orthorhombic BeMgCs2As2 (Ibam, #72) by r²SCAN+rVV10 => bulk modulus B 25 GPa
triclinic Co4Mo3NbSi4 (P1, #1) by r²SCAN => modulus of rigidity 167 GPa, tensile modulus 414 GPa